Computed values

BeCdGeO4 [I-4, No. 82]
functional: HSE06
hole mass (harmonic mean over directions): 1.734 m_e

NaAgLi2ZrO4 [Cm, No. 8]
functional: PBEsol
highest zone-centre vibration of the computed cell: 611.2 cm⁻¹